BiSbTe3, neutral Te-on-Bi antisite in a sheet, 20-atom cell | DFT-PBE (remark: doubtful) | net spin moment of the cell 0.100 μB | largest spin moment on one atom 0.023 μB
InGaO$_{3}$ (No. 161), $\mathrm{Zn_{Ga}}$, 25% Zn doping | DFT-PBEsol | net spin moment of the cell 1 μB | largest spin moment on one atom 0.147 μB
Mg$_{3}$ZnO$_{4}$ (No. 221), $\mathrm{N_{O}}$ (next to 4 Mg and 2 Zn), 6.25% N doping | DFT (LDA) (remark: doubtful) | net spin moment of the cell 0.304 μB | largest spin moment on one atom 0.129 μB
AlGaO3 (P-1), Pb substituting for Al, 1 in 6 | DFT-PBE (remark: doubtful) | net spin moment of the cell 0.958 μB
HfZr$_{3}$O$_{8}$ (No. 121), $\mathrm{Nb_{Zr}}$ (site 1 of 2), 1 of 12 replaced | DFT-PBEsol | net spin moment of the cell 1 μB
β-Zr$_{2}$N$_{2}$S, $\mathrm{Zr_{i}}^{×}$, 40-atom simulation cell | DFT-r2SCAN (remark: doubtful) | net spin moment of the cell 0.161 μB | largest spin moment on one atom 0.058 μB
Ga4TeSe2S (P3m1), N substituting for S, 1 in 4 | PBE+D3(BJ) (remark: doubtful) | net spin moment of the cell 0.214 μB | largest spin moment on one atom 0.036 μB
SnSi4C5 (P3m1), neutral Si vacancy (site 2 of 4), 30-atom cell | revPBE (remark: doubtful: the moment doesn't fit the electron count, so bands are partly filled on this k-mesh) | net spin moment of the cell 1.407 μB | largest spin moment on one atom 0.191 μB